Simulation summary

Formula, Symmetry, System, Method, Remark, Result
Ti₃Zn₂O(001) surface, "P4₁32, #213", 10.1 Å thick layer, HSE06 hybrid DFT, doubtful: it includes the strain energy of another functional's geometry, surface energy γ 2.0 J m-2
Zr₂Ta₃Si₄, "P2₁/c, #14", "point defect Vac_Si⁰ (next to 1 Si, 5 Ta and 3 Zr), supercell of 36 atoms", r2SCAN meta-GGA, -, DOS within ~0.4 eV of E_F 0.301 states/eV per atom
HfW₂RuO₈, "Cmm2, #35", -, DFT (PBEsol), -, formation energy from the elements -2.1 eV/atom
Fr₃Cu₃As₂, "R3̄m, #166", "point defect Vac_As⁰, 32-atom host supercell, chemical potentials taken from the elemental phases", DFT (PBEsol), -, formation energy 2.5 eV
SrMgCu2Si2, P-3m1, "neutral Cu-on-Si antisite, 24-atom cell", r2SCAN meta-GGA, -, mean outward relaxation of the nearest neighbours around the defect 0.036 angstrom; largest host-atom relaxation distance 0.101 angstrom
SnGe, "P6̄m2, #187", "point defect Si_Ge (site 3 of 3), doped with 4.17% silicon", MS-B86bl, -, calculated energy gap between occupied and unoccupied states 0.000 eV
HHgOF, "P2₁2₁2₁, #19", "point defect S_O, 1/8 substitution", DD-RSH-CAM, -, calculated largest spacing between adjacent energy levels near the Fermi level 4.148 eV; calculated energy gap between occupied and unoccupied states 4.148 eV
In₃PSb₂, "Cm, #8", -, MACE-MPA-0 (machine-learned potential), without LO-TO splitting, ω_max(Γ) 286 cm^-1
PbAtI, Cm, -, DFT-LDA, -, atomic volume 40 A^3/atom
Ta₂NbVO₁₀, "Pm, #6", -, PET-OMAD-S (machine-learned potential), -, Θ_D (elastic) 298.2 K
Sc₆WSb₂(101̄0) surface, "P6̄2m, #189", 13.1 Å thick layer, HSE06 hybrid DFT, doubtful: it includes the strain energy of another functional's geometry, surface energy γ 1.0 J m-2
Ca₂CdO₃(001) surface, "Immm, #71", 15.0 Å thick layer, r2SCAN meta-GGA, -, surface energy γ 1.6 J m-2